Simulation summary

Compound; Space group; Functional; Result
orthorhombic Y2Ir2Zn; Immm; r²SCAN; calculated band gap with spin-orbit coupling 0.00 eV
BaNd2Mo4O16; C2/c; r²SCAN; elastic constant (C46) 3.1 GPa
trigonal Zr2O; P-31m; r²SCAN; states at the Fermi level 0.33 per eV per atom
monoclinic Cs2CuPuI6; C2/m; r2SCAN+rVV10; distance to the next valence band of its spin 0.07 eV